binary-encounter-Bethe (BEB) theory on Hartree-Fock orbitals with an ωB97M-V threshold run on gaseous InCl(NMe3), name: chloro(trimethylamine)indium (remark: not checked against measurements) finished: electron-impact ionization rate coefficient (Maxwellian electrons, kT = 2 eV) = 7.4e-16 m³/s, electron-impact ionization rate coefficient (Maxwellian electrons, kT = 3 eV) = 4.8e-15 m³/s, electron-impact ionization rate coefficient (Maxwellian electrons, kT = 5 eV) = 2.7e-14 m³/s, electron-impact ionization rate coefficient (Maxwellian electrons, kT = 10 eV) = 1.3e-13 m³/s
binary-encounter-Bethe (BEB) theory on Hartree-Fock orbitals with an ωB97M-V threshold run on gaseous Ti(NH2)2(NMe2), name: diamido(dimethylamido)titanium (remark: not checked against measurements; Hartree-Fock's electronic state may differ from DFT's) finished: electron-impact ionization rate coefficient (Maxwellian electrons, kT = 2 eV) = 9.6e-16 m³/s, electron-impact ionization rate coefficient (Maxwellian electrons, kT = 3 eV) = 5.1e-15 m³/s, electron-impact ionization rate coefficient (Maxwellian electrons, kT = 5 eV) = 2.6e-14 m³/s, electron-impact ionization rate coefficient (Maxwellian electrons, kT = 10 eV) = 1.2e-13 m³/s
binary-encounter-Bethe (BEB) theory on Hartree-Fock orbitals with an ωB97M-V threshold run on gaseous BeO, name: beryllium monoxide (remark: not checked against measurements) finished: electron-impact ionization rate coefficient (Maxwellian electrons, kT = 2 eV) = 2e-16 m³/s, electron-impact ionization rate coefficient (Maxwellian electrons, kT = 3 eV) = 1.4e-15 m³/s, electron-impact ionization rate coefficient (Maxwellian electrons, kT = 5 eV) = 8e-15 m³/s, electron-impact ionization rate coefficient (Maxwellian electrons, kT = 10 eV) = 3.5e-14 m³/s
binary-encounter-Bethe (BEB) theory on Hartree-Fock orbitals with an ωB97M-V threshold run on gaseous VI4, name: vanadium tetraiodide (remark: not checked against measurements; its ionization threshold is unsure; Hartree-Fock's electronic state may differ from DFT's) finished: electron-impact ionization rate coefficient (Maxwellian electrons, kT = 2 eV) = 1.1e-15 m³/s, electron-impact ionization rate coefficient (Maxwellian electrons, kT = 3 eV) = 8.3e-15 m³/s, electron-impact ionization rate coefficient (Maxwellian electrons, kT = 5 eV) = 4.6e-14 m³/s, electron-impact ionization rate coefficient (Maxwellian electrons, kT = 10 eV) = 2e-13 m³/s
binary-encounter-Bethe (BEB) theory on Hartree-Fock orbitals with an ωB97M-V threshold run on gaseous TaCl3(OH), name: trichloro(hydroxo)tantalum (remark: not checked against measurements; Hartree-Fock's electronic state may differ from DFT's) finished: electron-impact ionization rate coefficient (Maxwellian electrons, kT = 2 eV) = 3.8e-16 m³/s, electron-impact ionization rate coefficient (Maxwellian electrons, kT = 3 eV) = 2.8e-15 m³/s, electron-impact ionization rate coefficient (Maxwellian electrons, kT = 5 eV) = 1.8e-14 m³/s, electron-impact ionization rate coefficient (Maxwellian electrons, kT = 10 eV) = 9.9e-14 m³/s
binary-encounter-Bethe (BEB) theory on Hartree-Fock orbitals with an ωB97M-V threshold run on gaseous InMe2(CH2tBu), name: dimethyl(neopentyl)indium (remark: not checked against measurements) finished: electron-impact ionization rate coefficient (Maxwellian electrons, kT = 2 eV) = 6e-16 m³/s, electron-impact ionization rate coefficient (Maxwellian electrons, kT = 3 eV) = 4.6e-15 m³/s, electron-impact ionization rate coefficient (Maxwellian electrons, kT = 5 eV) = 3e-14 m³/s, electron-impact ionization rate coefficient (Maxwellian electrons, kT = 10 eV) = 1.6e-13 m³/s
binary-encounter-Bethe (BEB) theory on Hartree-Fock orbitals with an ωB97M-V threshold run on gaseous YCl2(OMe), name: dichloro(methoxo)yttrium (remark: not checked against measurements; Hartree-Fock's electronic state may differ from DFT's) finished: electron-impact ionization rate coefficient (Maxwellian electrons, kT = 2 eV) = 2.7e-16 m³/s, electron-impact ionization rate coefficient (Maxwellian electrons, kT = 3 eV) = 2.6e-15 m³/s, electron-impact ionization rate coefficient (Maxwellian electrons, kT = 5 eV) = 1.8e-14 m³/s, electron-impact ionization rate coefficient (Maxwellian electrons, kT = 10 eV) = 9.9e-14 m³/s
binary-encounter-Bethe (BEB) theory on Hartree-Fock orbitals with an ωB97M-V threshold run on gaseous AlBr3(SMe2), name: tribromo(dimethyl sulfide)aluminium (remark: not checked against measurements) finished: electron-impact ionization rate coefficient (Maxwellian electrons, kT = 2 eV) = 6e-16 m³/s, electron-impact ionization rate coefficient (Maxwellian electrons, kT = 3 eV) = 5.2e-15 m³/s, electron-impact ionization rate coefficient (Maxwellian electrons, kT = 5 eV) = 3.4e-14 m³/s, electron-impact ionization rate coefficient (Maxwellian electrons, kT = 10 eV) = 1.7e-13 m³/s
binary-encounter-Bethe (BEB) theory on Hartree-Fock orbitals with an ωB97M-V threshold run on gaseous Ga(OEt)3, name: triethoxogallium (remark: not checked against measurements) finished: electron-impact ionization rate coefficient (Maxwellian electrons, kT = 2 eV) = 3.1e-16 m³/s, electron-impact ionization rate coefficient (Maxwellian electrons, kT = 3 eV) = 3e-15 m³/s, electron-impact ionization rate coefficient (Maxwellian electrons, kT = 5 eV) = 2.3e-14 m³/s, electron-impact ionization rate coefficient (Maxwellian electrons, kT = 10 eV) = 1.3e-13 m³/s
binary-encounter-Bethe (BEB) theory on Hartree-Fock orbitals with an ωB97M-V threshold run on gaseous TeCl(NH2), name: amidochlorotellurium (remark: not checked against measurements) finished: electron-impact ionization rate coefficient (Maxwellian electrons, kT = 2 eV) = 5.4e-16 m³/s, electron-impact ionization rate coefficient (Maxwellian electrons, kT = 3 eV) = 3.5e-15 m³/s, electron-impact ionization rate coefficient (Maxwellian electrons, kT = 5 eV) = 1.9e-14 m³/s, electron-impact ionization rate coefficient (Maxwellian electrons, kT = 10 eV) = 8.5e-14 m³/s
binary-encounter-Bethe (BEB) theory on Hartree-Fock orbitals with an ωB97M-V threshold run on gaseous Ru(cod)(CO)3, name: tricarbonyl(1,5-cyclooctadiene)ruthenium (remark: not checked against measurements; Hartree-Fock's electronic state may differ from DFT's) finished: electron-impact ionization rate coefficient (Maxwellian electrons, kT = 2 eV) = 9.7e-16 m³/s, electron-impact ionization rate coefficient (Maxwellian electrons, kT = 3 eV) = 6.4e-15 m³/s, electron-impact ionization rate coefficient (Maxwellian electrons, kT = 5 eV) = 3.8e-14 m³/s, electron-impact ionization rate coefficient (Maxwellian electrons, kT = 10 eV) = 2e-13 m³/s
binary-encounter-Bethe (BEB) theory on Hartree-Fock orbitals with an ωB97M-V threshold run on gaseous ZrCl, name: zirconium monochloride (remark: not checked against measurements; Hartree-Fock's electronic state may differ from DFT's; a ground state's spin is unsure) finished: electron-impact ionization rate coefficient (Maxwellian electrons, kT = 2 eV) = 1.5e-15 m³/s, electron-impact ionization rate coefficient (Maxwellian electrons, kT = 3 eV) = 6.8e-15 m³/s, electron-impact ionization rate coefficient (Maxwellian electrons, kT = 5 eV) = 2.8e-14 m³/s, electron-impact ionization rate coefficient (Maxwellian electrons, kT = 10 eV) = 9.7e-14 m³/s
binary-encounter-Bethe (BEB) theory on Hartree-Fock orbitals with an ωB97M-V threshold run on gaseous RuH2(CO)3, name: tricarbonyldihydridoruthenium (remark: not checked against measurements; Hartree-Fock's electronic state may differ from DFT's) finished: electron-impact ionization rate coefficient (Maxwellian electrons, kT = 2 eV) = 3e-16 m³/s, electron-impact ionization rate coefficient (Maxwellian electrons, kT = 3 eV) = 2.3e-15 m³/s, electron-impact ionization rate coefficient (Maxwellian electrons, kT = 5 eV) = 1.5e-14 m³/s, electron-impact ionization rate coefficient (Maxwellian electrons, kT = 10 eV) = 8.2e-14 m³/s
binary-encounter-Bethe (BEB) theory on Hartree-Fock orbitals with an ωB97M-V threshold run on gaseous ZnMe(OH), name: hydroxo(methyl)zinc (remark: not checked against measurements) finished: electron-impact ionization rate coefficient (Maxwellian electrons, kT = 2 eV) = 1.2e-16 m³/s, electron-impact ionization rate coefficient (Maxwellian electrons, kT = 3 eV) = 1.1e-15 m³/s, electron-impact ionization rate coefficient (Maxwellian electrons, kT = 5 eV) = 8.1e-15 m³/s, electron-impact ionization rate coefficient (Maxwellian electrons, kT = 10 eV) = 4.6e-14 m³/s
binary-encounter-Bethe (BEB) theory on Hartree-Fock orbitals with an ωB97M-V threshold run on gaseous Mo(OH)2, name: dihydroxomolybdenum (remark: not checked against measurements; Hartree-Fock's electronic state may differ from DFT's) finished: electron-impact ionization rate coefficient (Maxwellian electrons, kT = 2 eV) = 3.7e-16 m³/s, electron-impact ionization rate coefficient (Maxwellian electrons, kT = 3 eV) = 2.3e-15 m³/s, electron-impact ionization rate coefficient (Maxwellian electrons, kT = 5 eV) = 1.3e-14 m³/s, electron-impact ionization rate coefficient (Maxwellian electrons, kT = 10 eV) = 6e-14 m³/s
binary-encounter-Bethe (BEB) theory on Hartree-Fock orbitals with an ωB97M-V threshold run on gaseous Cu(vtms), name: (vinyltrimethylsilane)copper (remark: not checked against measurements; Hartree-Fock's electronic state may differ from DFT's) finished: electron-impact ionization rate coefficient (Maxwellian electrons, kT = 2 eV) = 2.1e-15 m³/s, electron-impact ionization rate coefficient (Maxwellian electrons, kT = 3 eV) = 8.3e-15 m³/s, electron-impact ionization rate coefficient (Maxwellian electrons, kT = 5 eV) = 3.3e-14 m³/s, electron-impact ionization rate coefficient (Maxwellian electrons, kT = 10 eV) = 1.4e-13 m³/s
binary-encounter-Bethe (BEB) theory on Hartree-Fock orbitals with an ωB97M-V threshold run on gaseous SiF3(OCH2CF3), name: trifluoro(2,2,2-trifluoroethoxy)silane (remark: not checked against measurements) finished: electron-impact ionization rate coefficient (Maxwellian electrons, kT = 2 eV) = 2.4e-17 m³/s, electron-impact ionization rate coefficient (Maxwellian electrons, kT = 3 eV) = 3.7e-16 m³/s, electron-impact ionization rate coefficient (Maxwellian electrons, kT = 5 eV) = 4.6e-15 m³/s, electron-impact ionization rate coefficient (Maxwellian electrons, kT = 10 eV) = 4.2e-14 m³/s
binary-encounter-Bethe (BEB) theory on Hartree-Fock orbitals with an ωB97M-V threshold run on gaseous SiF2ClBr, name: bromochlorodifluorosilane (remark: not checked against measurements) finished: electron-impact ionization rate coefficient (Maxwellian electrons, kT = 2 eV) = 1.1e-16 m³/s, electron-impact ionization rate coefficient (Maxwellian electrons, kT = 3 eV) = 1.2e-15 m³/s, electron-impact ionization rate coefficient (Maxwellian electrons, kT = 5 eV) = 9.7e-15 m³/s, electron-impact ionization rate coefficient (Maxwellian electrons, kT = 10 eV) = 6e-14 m³/s
binary-encounter-Bethe (BEB) theory on Hartree-Fock orbitals with an ωB97M-V threshold run on gaseous SiMe3(NEt2), name: (diethylamino)trimethylsilane (remark: not checked against measurements) finished: electron-impact ionization rate coefficient (Maxwellian electrons, kT = 2 eV) = 6.4e-16 m³/s, electron-impact ionization rate coefficient (Maxwellian electrons, kT = 3 eV) = 4.6e-15 m³/s, electron-impact ionization rate coefficient (Maxwellian electrons, kT = 5 eV) = 3e-14 m³/s, electron-impact ionization rate coefficient (Maxwellian electrons, kT = 10 eV) = 1.6e-13 m³/s
binary-encounter-Bethe (BEB) theory on Hartree-Fock orbitals with an ωB97M-V threshold run on gaseous Ti(C5Me5)(OMe), name: methoxo(pentamethylcyclopentadienyl)titanium (remark: not checked against measurements; Hartree-Fock's electronic state may differ from DFT's) finished: electron-impact ionization rate coefficient (Maxwellian electrons, kT = 2 eV) = 1.8e-15 m³/s, electron-impact ionization rate coefficient (Maxwellian electrons, kT = 3 eV) = 9.3e-15 m³/s, electron-impact ionization rate coefficient (Maxwellian electrons, kT = 5 eV) = 4.8e-14 m³/s, electron-impact ionization rate coefficient (Maxwellian electrons, kT = 10 eV) = 2.2e-13 m³/s
binary-encounter-Bethe (BEB) theory on Hartree-Fock orbitals with an ωB97M-V threshold run on gaseous [GaI3]2, name: gallium triiodide dimer (remark: not checked against measurements) finished: electron-impact ionization rate coefficient (Maxwellian electrons, kT = 2 eV) = 1.5e-15 m³/s, electron-impact ionization rate coefficient (Maxwellian electrons, kT = 3 eV) = 1.1e-14 m³/s, electron-impact ionization rate coefficient (Maxwellian electrons, kT = 5 eV) = 6.6e-14 m³/s, electron-impact ionization rate coefficient (Maxwellian electrons, kT = 10 eV) = 3e-13 m³/s
binary-encounter-Bethe (BEB) theory on Hartree-Fock orbitals with an ωB97M-V threshold run on gaseous Rh(CO)(NH3), name: ammine(carbonyl)rhodium (remark: not checked against measurements; Hartree-Fock's electronic state may differ from DFT's) finished: electron-impact ionization rate coefficient (Maxwellian electrons, kT = 2 eV) = 8.2e-16 m³/s, electron-impact ionization rate coefficient (Maxwellian electrons, kT = 3 eV) = 4.4e-15 m³/s, electron-impact ionization rate coefficient (Maxwellian electrons, kT = 5 eV) = 2.1e-14 m³/s, electron-impact ionization rate coefficient (Maxwellian electrons, kT = 10 eV) = 8.9e-14 m³/s
binary-encounter-Bethe (BEB) theory on Hartree-Fock orbitals with an ωB97M-V threshold run on gaseous MoF5(NHtBu), name: (tert-butylamido)pentafluoromolybdenum (remark: not checked against measurements; Hartree-Fock's electronic state may differ from DFT's) finished: electron-impact ionization rate coefficient (Maxwellian electrons, kT = 2 eV) = 1.1e-16 m³/s, electron-impact ionization rate coefficient (Maxwellian electrons, kT = 3 eV) = 1.3e-15 m³/s, electron-impact ionization rate coefficient (Maxwellian electrons, kT = 5 eV) = 1.2e-14 m³/s, electron-impact ionization rate coefficient (Maxwellian electrons, kT = 10 eV) = 8.8e-14 m³/s
binary-encounter-Bethe (BEB) theory on Hartree-Fock orbitals with an ωB97M-V threshold run on gaseous CFBrI2, name: bromofluorodiiodomethane (remark: not checked against measurements) finished: electron-impact ionization rate coefficient (Maxwellian electrons, kT = 2 eV) = 6.2e-16 m³/s, electron-impact ionization rate coefficient (Maxwellian electrons, kT = 3 eV) = 4.7e-15 m³/s, electron-impact ionization rate coefficient (Maxwellian electrons, kT = 5 eV) = 2.8e-14 m³/s, electron-impact ionization rate coefficient (Maxwellian electrons, kT = 10 eV) = 1.3e-13 m³/s
binary-encounter-Bethe (BEB) theory on Hartree-Fock orbitals with an ωB97M-V threshold run on gaseous NiH(dmap), name: (1-dimethylamino-2-propoxo)hydridonickel (remark: not checked against measurements; its ionization threshold is unsure; Hartree-Fock's electronic state may differ from DFT's) finished: electron-impact ionization rate coefficient (Maxwellian electrons, kT = 2 eV) = 3.7e-16 m³/s, electron-impact ionization rate coefficient (Maxwellian electrons, kT = 3 eV) = 3e-15 m³/s, electron-impact ionization rate coefficient (Maxwellian electrons, kT = 5 eV) = 2e-14 m³/s, electron-impact ionization rate coefficient (Maxwellian electrons, kT = 10 eV) = 1.1e-13 m³/s
binary-encounter-Bethe (BEB) theory on Hartree-Fock orbitals with an ωB97M-V threshold run on gaseous B(vinyl)3, name: trivinylborane (remark: not checked against measurements) finished: electron-impact ionization rate coefficient (Maxwellian electrons, kT = 2 eV) = 4.3e-16 m³/s, electron-impact ionization rate coefficient (Maxwellian electrons, kT = 3 eV) = 3.4e-15 m³/s, electron-impact ionization rate coefficient (Maxwellian electrons, kT = 5 eV) = 2.2e-14 m³/s, electron-impact ionization rate coefficient (Maxwellian electrons, kT = 10 eV) = 1.1e-13 m³/s
binary-encounter-Bethe (BEB) theory on Hartree-Fock orbitals with an ωB97M-V threshold run on gaseous SnMe2(OMe)2, name: dimethoxodimethyltin (remark: not checked against measurements) finished: electron-impact ionization rate coefficient (Maxwellian electrons, kT = 2 eV) = 3e-16 m³/s, electron-impact ionization rate coefficient (Maxwellian electrons, kT = 3 eV) = 2.7e-15 m³/s, electron-impact ionization rate coefficient (Maxwellian electrons, kT = 5 eV) = 2e-14 m³/s, electron-impact ionization rate coefficient (Maxwellian electrons, kT = 10 eV) = 1.1e-13 m³/s
binary-encounter-Bethe (BEB) theory on Hartree-Fock orbitals with an ωB97M-V threshold run on gaseous GaBr3(OMe2), name: tribromo(dimethyl ether)gallium (remark: not checked against measurements) finished: electron-impact ionization rate coefficient (Maxwellian electrons, kT = 2 eV) = 5.2e-16 m³/s, electron-impact ionization rate coefficient (Maxwellian electrons, kT = 3 eV) = 4.5e-15 m³/s, electron-impact ionization rate coefficient (Maxwellian electrons, kT = 5 eV) = 3e-14 m³/s, electron-impact ionization rate coefficient (Maxwellian electrons, kT = 10 eV) = 1.5e-13 m³/s
binary-encounter-Bethe (BEB) theory on Hartree-Fock orbitals with an ωB97M-V threshold run on gaseous CH2Cl2, name: dichloromethane (remark: not checked against measurements) finished: electron-impact ionization rate coefficient (Maxwellian electrons, kT = 2 eV) = 1.5e-16 m³/s, electron-impact ionization rate coefficient (Maxwellian electrons, kT = 3 eV) = 1.5e-15 m³/s, electron-impact ionization rate coefficient (Maxwellian electrons, kT = 5 eV) = 1.1e-14 m³/s, electron-impact ionization rate coefficient (Maxwellian electrons, kT = 10 eV) = 6e-14 m³/s
binary-encounter-Bethe (BEB) theory on Hartree-Fock orbitals with an ωB97M-V threshold run on gaseous InCl2I, name: dichloroiodoindium (remark: not checked against measurements) finished: electron-impact ionization rate coefficient (Maxwellian electrons, kT = 2 eV) = 3.7e-16 m³/s, electron-impact ionization rate coefficient (Maxwellian electrons, kT = 3 eV) = 3.3e-15 m³/s, electron-impact ionization rate coefficient (Maxwellian electrons, kT = 5 eV) = 2.2e-14 m³/s, electron-impact ionization rate coefficient (Maxwellian electrons, kT = 10 eV) = 1.1e-13 m³/s
binary-encounter-Bethe (BEB) theory on Hartree-Fock orbitals with an ωB97M-V threshold run on gaseous VCl3(OEt), name: trichloro(ethoxo)vanadium (remark: not checked against measurements; Hartree-Fock's electronic state may differ from DFT's) finished: electron-impact ionization rate coefficient (Maxwellian electrons, kT = 2 eV) = 2.6e-16 m³/s, electron-impact ionization rate coefficient (Maxwellian electrons, kT = 3 eV) = 2.5e-15 m³/s, electron-impact ionization rate coefficient (Maxwellian electrons, kT = 5 eV) = 1.9e-14 m³/s, electron-impact ionization rate coefficient (Maxwellian electrons, kT = 10 eV) = 1.1e-13 m³/s
binary-encounter-Bethe (BEB) theory on Hartree-Fock orbitals with an ωB97M-V threshold run on gaseous SiF3Br, name: bromotrifluorosilane (remark: not checked against measurements; its ionization threshold is unsure) finished: electron-impact ionization rate coefficient (Maxwellian electrons, kT = 2 eV) = 8.4e-17 m³/s, electron-impact ionization rate coefficient (Maxwellian electrons, kT = 3 eV) = 8.8e-16 m³/s, electron-impact ionization rate coefficient (Maxwellian electrons, kT = 5 eV) = 7.1e-15 m³/s, electron-impact ionization rate coefficient (Maxwellian electrons, kT = 10 eV) = 4.4e-14 m³/s